Q: What does DFT-PBEsol give for Co4As4Te3Se in R3 (remark: doubtful: two programs disagree under PBEsol)?
A: The average electron effective mass is 0.52 m0.